Simulation summary

compound; case; functional; remark; E_seg (best site, relative to the matching site in bulk CoSi2, negative if bound) [eV]
interstitial F at the Σ9 (221)[1-10] symmetric tilt grain boundary in fluorite CoSi2; GB solute coverage = 0.79 atoms nm⁻²; DFT (PBEsol); not checked against measurements; -0.57